Ca2RhPt3Ga4 (P-4m2), neutral Pt monovacancy (4-fold site), 30-atom host supercell, chemical potentials taken from the elemental phases by GGA-PBEsol → E_f 2.07 eV
InGa5Al2N8 (C222), O incorporated on the N sublattice (next to 1 Al, 2 Ga and 1 In), substitution level 1/16 by MACE-MPA-0 (machine-learned potential) → ΔE_sub -2.44 eV
Pd2Si (P4/nmm), (100) surface, 3.7 Å film by GGA-PBEsol → calculated Eg 0.00 eV; vs experiment: bulk Pd2Si (P-62m): band gap 0 eV (a metal, no gap)
Sc2C (discandium carbide) (P-3m1) by BEEF-vdW → DOS near EF (about ±0.4 eV) 0.847 states/eV per atom
La2Pt2SbP (P3m1), neutral antisite P on the Pt sublattice (next to 3 Sb), 24-atom host supercell by DFT-LDA → DOS near EF (about ±0.4 eV) 0.486 states/eV per atom
BaTaRhO6 (P312), (11-20) face, 5.3 Å thick by DFT-LDA → ionization potential (IP) 5.81 eV
LuAuIn (P31m), Ga substituting for Au (next to 3 In and 6 Lu), 1 in 9 by GGA-PBEsol → DOS near EF (about ±0.4 eV) 0.349 states/eV per atom
Mn2GeSe4 (I-42m), (101) face, 10.1 Å thick by MGGAC (remark: not the ground state) → E_vac − E_CBM 4.62 eV
TiAu12Ag3 (P4/mmm), neutral Ti-on-Ag antisite (site 1 of 2), 32-atom cell, from the pure elements by r²SCAN → E_f -0.54 eV
MgSiO3 (Imm2), neutral Mg-on-Si antisite (site 1 of 2), 30-atom cell by r2SCAN+rVV10 → total spin magnetic moment of the cell 2 μB, largest atomic spin magnetic moment 0.320 μB
Ti8Al2C3N3 (P3m1) by HSE → ΔHf -1.27 eV per atom
CaZnSn (F-43m), (110) face, 7.0 Å thick by GGA-PBEsol → surface energy 0.91 J/m2
Cd5STe4 (I-4m2), (100) surface, 4.5 Å film by HSE12s → ionization potential (IP) 5.86 eV
Mg5Ni (P4/mmm), (101) face, 9.0 Å thick by HISS (remark: doubtful) → DOS near EF (about ±0.2 eV) 0.369 states/eV per atom
Zr4NbZn5 (P4/mmm), (110) face, 4.8 Å thick by r²SCAN → DOS near EF (about ±0.2 eV) 1.092 states/eV per atom
Sr2Zn3O5 (Immm), (010) face, 4.2 Å thick by r2SCAN+D3(BJ) → calculated minimum direct band gap 2.424 eV